crystal  space group  system  method  remark  result
cubic SrTiO3  Pm-3m  Hf on Ti's site, with the pure elements as reservoirs  r2SCAN with HSE06 band edges  not checked against measurements  formation energy with Fermi level in mid gap -0.62 eV; most stable charge with Fermi level in mid gap 0.00 e
4H-SiC  P63mc  vacancy of C next to a vacancy of Si, 4H polytype, charge -3, spin 1/2, on the hexagonal site of C and the quasi-cubic site of Si, about Cs symmetry  hybrid DFT (HSE06)  -  net spin on all the C atoms 0.26 electrons; net spin on all the Si atoms 0.74 electrons
elementary step Ru(CH₂CCH₂)* + * → Ru* + CH₂CCH₂* on Ru(0001)  -  -  RPBE//rev-vdW-DF2  -  activation barrier from the adsorbed reactant 0.24 eV
absorbed moisture (a single H2O, molecular or as two -OH groups) in amorphous indium-gallium-zinc oxide with a metal atom ratio of 1:3:6  -  charge 0, as two hydroxyls, with O bonded to Zn at 2.01 Å, Zn at 2.22 Å, In at 2.28 Å, and O bonded to Ga at 2.06 Å, In at 2.17 Å, In at 2.20 Å  DFT (r2SCAN)  a learned potential made the glass  highest harmonic wavenumber of the defect's atoms, with the host held 3297 cm-1; mean Bader charge of that O -1.31 e
α-Al2O3  R-3c  N on O's site, charge +3  DFT (r2SCAN)  -  Bader charge of O (mean over 2 atoms 2.7 Å from the defect's centre) -1.67 e; Bader charge of O (one atom 2.8 Å from the defect's centre) -1.68 e; Bader charge of O (mean over 2 atoms 2.9 Å from the defect's centre) -1.67 e; Bader charge of Al (one atom 3.1 Å from the defect's centre) 2.51 e; Bader charge of O (one atom 3.2 Å from the defect's centre) -1.67 e
CH₃F(ads) → CH₃(ads) + F(ads) on the Ir(111) surface  -  -  RPBE//rev-vdW-DF2  only an estimate, as no saddle converged  energy of the transition state relative to the gas-phase reactant 1.46 eV
isolated Au adatom on free-standing 1H-phase monolayer MoS₂ with one S vacancy in the top surface, strained biaxially by +2% (tensile)  -  transition-state structure for through-plane migration across the sheet  r2SCAN+rVV10  -  height above the sheet's mid-plane -2.16 Å; Bader charge of Au 0.10 e; Hirshfeld moment of Au 0.02 μB; net spin moment 1 μB; shortest Au-S distance 2.22 Å; shortest Au-Mo distance 2.61 Å
monoclinic zirconium oxide  -  Pb_Zr  r2SCAN with HSE06 band edges  spin-orbit coupling matters here, and is left out; the host's gap may be too narrow; the carriers probably lie mostly on the host's atoms  transition level above valence band (0/-2) 3.03 eV; transition level below conduction band (0/-2) 2.17 eV
low-density non-crystalline InGaZnO₄ (mass density 5.24 g/cm³)  -  H atom (of a hydroxyl; nearest O at 0.973 and 2.39 Å; its O has In at 2.11 Å (which has 5 O), Zn at 2.17 Å (4 O), Zn at 2.19 Å (4 O)) at interstitial H (charge +1; as a hydroxyl; nearest metals In at 2.6 Å, Zn at 2.7 Å, Zn at 2.7 Å, Zn at 2.7 Å and Ga at 3.3 Å)  LAK on r2SCAN geometries  such values missed their lab check, which had only other elements; a learned potential made the glass  quadrupole coupling C_Q of ²H 0.280 MHz; field-gradient asymmetry η 0.03
thermal ALD of Mo on Mo(110) from MoCl5, then NH3, then H2  -  doses: 10 Pa for 2 s then 100 Pa for 10 s then 100 Pa for 10 s, with 5 s purges  a mean-field microkinetic model on r2SCAN+rVV10//rev-vdW-DF2 (worse than guessing on published processes)  this model missed its lab check; no growth of Mo, with solid MoN favoured; that may be false, as this functional puts deposition too far uphill  net Mo growth per cycle (300 °C) 0.00 atoms/nm²; net Mo growth per cycle (400 °C) 0.00 atoms/nm²
5-atom gold nucleus on α-cristobalite SiO₂(101) bearing 4.9 single (non-geminal) silanols per nm²  -  lowest-energy structure found, unreacted with the surface  rev-vdW-DF2  the same calculation in r2SCAN+rVV10 missed its lab check  binding energy per atom against isolated adatoms (positive if bound) 1.58 eV; energy per atom relative to the bulk metal 1.43 eV; binding energy per atom against free atoms (positive if bound) 1.94 eV; energy to split into adsorbed clusters of 3 and 2 atoms 1.40 eV
niobium disilicide  P6₂22  P_Si  LAK + defect scattering theory  not checked against measurements  residual resistivity in the dilute limit (averaged over directions) 4.36 μΩ cm per at.%
substrate-free ultrathin film of anatase-type TiO₂ (parent space group I41/amd, (100) orientation, 8 cation layers)  -  (2×1) cell, NH-for-O substitution at a coverage of 4 per 72 Å² on each side  r2SCAN+rVV10  not checked against measurements  surface stress along the cell's 7.55 Å edge (positive if tensile) 1.85 N/m; surface stress perpendicular to the cell's 7.55 Å edge (positive if tensile) 1.25 N/m; magnitude of the shear surface stress along the cell's 7.55 Å edge 0.00 N/m
CH₂CHNH₂ adsorbed on the NiSi (010) facet terminated by nickel and silicon (b axis shortest, c axis longest)  -  -  rev-vdW-DF2  -  zero-point energy change on adsorption 0.1 eV; net Bader charge on the adsorbate -1.14 e; work function change on adsorption (one adsorbate per 1.16 nm²) -0.73 eV; highest harmonic wavenumber of the adsorbate 3338 cm-1
amorphous Si3N4 with 4.3 NH2 and 4.3 NH per nm²  -  reaction N-H* + Ru(EtCp)2 → N-Ru(EtCp)* + EtCpH (Ru(EtCp)2 = bis(ethylcyclopentadienyl)ruthenium) at a full inhibitor layer of acetic acid (bound by AcOH + NH2* → C2H3O2* + NH3; 4.3 per nm²), 1.16 nm² cell  r2SCAN+rVV10  not checked against measurements; a spectator ligand has slipped on or left its metal; its edge-sharing tetrahedra may be unusually reactive; one patch of a glass that a learned potential made; the slab has a lower form  transition-state energy (relative to the separated reactants) 2.22 eV; activation barrier (from the adsorbed state) 3.08 eV; shift of the transition-state energy by the inhibitor (inhibited less uninhibited surface, each at its best site) 0.61 eV
Ge–Si bond oxidation by aqueous H₂O₂/HCl in the GeH₂(SiH₃)-SiH₃ cluster model of SiGe  -  1 mol dm⁻³ preassociated etchant, 3 further water molecules treated explicitly, oxidation in one elementary step  ωB97M-V/SMD//B3LYP-D4  this method missed its lab check; the change with temperature is unreliable; ωB97M-V's barriers for Ge and SiGe are far above those from measured etch rates  Gibbs energy barrier at 80 °C (largest rise from the reactants or any minimum reached first) 150.3 kJ/mol; log10 of the Eyring rate per bond in s⁻¹ (80 °C, 1 mol/L of preassociated etchant) -9.4
gas-phase reaction Sr(hfac)2 → Sr(hfac) + hfac  -  hfac: hexafluoroacetylacetonato  PBE0-D3(BJ)  not checked against measurements  bond dissociation enthalpy at 298 K 505.2 kJ/mol; reaction entropy at 298 K and 1 bar 203 J/(mol K)
Cu(111) + 1.5 N/nm² (adsorbed on the bare surface)  -  reaction N(g) → N(surface), cell area 0.66 nm²  RPBE//r2SCAN+rVV10  r2SCAN+rVV10 missed its lab check  mean reaction energy (from zero up to this coverage) -3.18 eV
aqueous GeF₃-OGe(OH)₃ + H₂O₂ reaction (Ge–O cleaved, etchant O–O bond preserved, GeO₂ cluster model)  -  3 additional explicit water molecules, 1 M etchant, associative mechanism  PBE0-D3(BJ)/SMD//B3LYP-D4  this method missed its lab check  Gibbs energy of the reactant complex relative to the separated reactants (25 °C) 20.8 kJ/mol; Gibbs energy of the first intermediate relative to the separated reactants (adduct, 25 °C) -7.9 kJ/mol; Gibbs energy of the second intermediate relative to the separated reactants (adduct, 25 °C) -12.4 kJ/mol; Gibbs energy of the third transition state relative to the separated reactants (Ge-O forms, 25 °C) 1.1 kJ/mol; Gibbs energy of the third intermediate relative to the separated reactants (adduct, 25 °C) -11.2 kJ/mol; Gibbs energy of the fourth intermediate relative to the separated reactants (adduct, 25 °C) -25.6 kJ/mol
gaseous Fe(CO)4(PF3)  -  -  PBE0-D3(BJ)  -  Fe-C distance (centre to ligand) 1.782 Å; Fe-P distance (centre to ligand) 2.080 Å; intrinsic atomic orbital charge on the central Fe 0.37 e; Bader charge on the central Fe 0.58 e
ordered Ge₀.₂₅Si₀.₇₅  P4̄m2  Ca_Si, ordered alloy, Wyckoff position 2g with 2 Si and 2 Ge neighbors at an average distance of 2.38 Å  hybrid DFT (HSE06)  may be too deep; this method missed its lab check  transition level above valence band (0/-1) 0.40 eV; transition level below conduction band (0/-1) 0.52 eV
gas-phase reaction HN(CH3)2 + cyclo[OSiH2OSiH2OSiH2OSiH2] → CH3N(CH3)SiH2OSiH2OSiH2OSiH2OH  -  second reactant: a molecular model of a siloxane ring of four Si; surface modeled: silica  ωB97X-D3(BJ)  -  Hirshfeld charge on the Si at the reaction site in the product 0.45 e
silicon  -  In_Si–Feᵢ, charge +1, spin 2, about Cs symmetry, nucleus: Fe with 9 Si at 2.41 to 2.85 Å and 1 In at 2.77 Å, part of the defect and with the most spin  hybrid DFT (HSE06)  transition-metal guests' couplings missed their lab check; the orbital term is left out, and may be large  principal ⁵⁷Fe hyperfine value (smallest in size) -5.90 MHz; principal ⁵⁷Fe hyperfine value (middle in size) -13.4 MHz; principal ⁵⁷Fe hyperfine value (largest in size) -16.8 MHz; core-polarization part of the isotropic ⁵⁷Fe hyperfine coupling -25.5 MHz
Zn₀.₆₇Mg₀.₃₃O (wurtzite), Sc content 4.17% of cation sites, compensating cation vacancies 2.08% of cation sites  -  zero stress, one Zn₂₉Mg₁₆Sc₂O₄₈ special quasirandom structure (SQS)  hybrid DFT (HSE06)  not checked against measurements  static permittivity perpendicular to c (at fixed strain) 7.06; static permittivity along c (at fixed strain) 10.93